Computed values

O vacancy with added N near the amorphous SiO₂/amorphous InGaZnO₄ interface (model 2), 1.2 Å into the amorphous InGaZnO4 from interface 1 / r²SCAN (remark: one site in one model; a metastable level in HSE06; the glass itself may hold the carrier; an unsure charge correction; the same calculation in HSE06 missed its lab check) / transition level above valence band of amorphous InGaZnO4 (+3/+2) 0.20 eV